Formula, Case, Theory, Remark, Potential energy change at 99.2 fs [eV], Potential energy change at 141.5 fs [eV], Potential energy change at 389.2 fs [eV]
fluorinated (-111) facet of m-HfO2 carrying 18.3 F per nm², "one impact of a neutral 50 eV Ar atom, at 75° polar incidence onto a 0 K slab, trajectory passing 0.66 Å from F 1.8 Å over the top and 1.29 Å from F 1.0 Å over the top, depths measured from the host's highest atom, positive downward, negative above", r2SCAN molecular dynamics, "one trajectory, not a mean", 12.49, 10.94, 7.71